Simulation summary

YInSe2 [R3m], neutral O interstitial, 28-atom cell, from the pure elements
functional: DFT (PBEsol)
defect formation enthalpy ΔH<sub>f</sub>: -2.30 eV